First-principles data

[LDA] Zn₆Mg₂Cs₂As₃P₃ (C2) (remark: doubtful: it includes the strain energy of another functional's geometry): energy of mixing from CsMgZn3As3 and CsMgZn3P3 in the Pmm2 structure = 3.156 meV/atom